First-principles data

r2SCAN+SOC run on Ga3Al2N3P2 (space group R3m, no. 160) finished: formation energy = -0.6 eV atom⁻¹
r2SCAN meta-GGA run on LiIr2 (space group Fd-3m) finished: formation energy = 0.1 eV atom⁻¹
DFT (PBEsol) run on MgZnPtO4 (space group Imma, no. 74) finished: formation energy = -1.5 eV atom⁻¹
vdW-DF3-opt2 run on PbIn2S2Te2 (space group R3m) finished: formation energy = -0.4 eV atom⁻¹
LAK run on MgPd5P (space group P4/mmm, no. 123) finished: formation energy = -0.5 eV atom⁻¹
DFT-LDA run on LaYBi2O4Se2 (space group Amm2, no. 38) (remark: doubtful: it includes the strain energy of another functional's geometry) finished: formation energy = -2.2 eV atom⁻¹
DFT-LDA run on Cu2SiS3 (space group Imm2, no. 44) (remark: doubtful: it includes the strain energy of another functional's geometry) finished: formation energy = -0.6 eV atom⁻¹
DFT (PBEsol) run on CdYAuGa (space group F-43m, no. 216) finished: formation energy = -0.6 eV atom⁻¹
DFT (PBEsol) run on Ti2N2O (space group I4/mmm, no. 139) finished: formation energy = -2.1 eV atom⁻¹
r2SCAN+rVV10 run on Al2Se5 (space group C2/m, no. 12) finished: formation energy = -0.7 eV atom⁻¹
DFT (PBEsol) run on La2PdGe (space group Amm2, no. 38) finished: formation energy = -0.8 eV atom⁻¹
r2SCAN meta-GGA run on BaCaSn3O8 (space group Cm, no. 8) finished: formation energy = -2.3 eV atom⁻¹
r2SCAN meta-GGA run on Sc2SbTe (space group P4/mmm, no. 123) finished: formation energy = -1.2 eV atom⁻¹
SOGGA run on Sc2V2O7 (space group C2/m, no. 12) finished: formation energy = -2.9 eV atom⁻¹
r2SCAN meta-GGA run on ZrNiCuAl (space group P-6m2, no. 187) finished: formation energy = -0.5 eV atom⁻¹
mBEEF run on CdRh2In (space group Fm-3m) finished: formation energy = -0.3 eV atom⁻¹
HSE06 hybrid DFT run on Ca3PtO4 (space group I4/mmm, no. 139) (remark: doubtful: two programs disagree under PBEsol) finished: formation energy = -2.3 eV atom⁻¹
r2SCAN+rVV10 run on ordered Sn0.3Ge0.7 (space group R3m, no. 160) finished: formation energy = 0.1 eV atom⁻¹
DFT (PBEsol) run on NaLi2Sb (space group Fm-3m, no. 225) finished: formation energy = -0.6 eV atom⁻¹
DFT (PBEsol) run on SrMgAuSi2 (space group I-4m2, no. 119) finished: formation energy = -0.5 eV atom⁻¹
DFT (PBEsol) run on Gd2Rh6BC (space group Fm-3m) finished: formation energy = -0.6 eV atom⁻¹
PBEsol+SOC run on NbPd (space group P4/nmm, no. 129) finished: formation energy = -0.3 eV atom⁻¹
PET-MAD-S 1.6 (machine-learned potential) run on Fr2Cs3HBr4 (space group Cm) finished: formation energy = -1.7 eV atom⁻¹
PET-MAD-S 1.6 (machine-learned potential) run on Ta8AlGaGe2 (space group P422) finished: formation energy = -0.3 eV atom⁻¹